Task: estimate the r2SCAN meta-GGA result for a substitutional In impurity at the Sn site (InSn) in trigonal LaPtSn (space group P31m) (site fraction 1/9).
Answer: lattice parameter a 7.690 Å, unit cell dimension c 4.197 Å, mean dopant-site bond length (CN = 12) 3.225 Å and relative variation of the volume per atom -0.166 %

Task: estimate the vdW-DF-C09 result for a (0001) slab of hexagonal Nb₃Se₄ (space group P6₃/m) (8.6 Å slab).
Answer: work function φ 4.26 eV

Q: What does DFT-LDA give for the (111) surface of Ti3Te (space group Pm-3m) (7.1 Å film) (remark: doubtful: it includes the strain energy of another functional's geometry)?
A: The surface energy σ is 1.56 J/m^2.

Task: estimate the r2SCAN+SOC result for a neutral Ca interstitial (Caᵢ) in hexagonal CaPt₃Al₂ (space group P6/mmm) (36-atom host supercell).
Answer: average DOS within approximately ±0.4 eV of the Fermi level 0.277 states/eV per atom

Q: What does DFT (PBEsol) give for neutral antisite Ti on the Pt sublattice (TiPt) (site 3 of 3) in monoclinic Ti₄CoPt₃Si₄ (space group Pm) (24-atom simulation cell, with respect to the elemental phases)?
A: The ΔE_f is 1.44 eV.

Task: estimate the r2SCAN meta-GGA result for Zr substituting for Fe in L12 FePt3 (space group Pm-3m) (1 in 8) (remark: not the ground state).
Answer: substitution energy E_sub -3.22 eV

Task: estimate the HSE06 hybrid DFT result for FeTa2O6 (space group C2/m).
Answer: theoretical electronic gap between occupied and empty levels 3.094 eV and maximum site-projected spin moment 3.521 μB
Experiment gives FeTa2O6 (P42/mnm) an ordered moment of 4.08 μB (for Fe).

Task: estimate the evGW@r2SCAN result for orthorhombic Ba₂Sr₂O₃ (space group Cmm2).
Answer: theoretical energy band gap 0.76 eV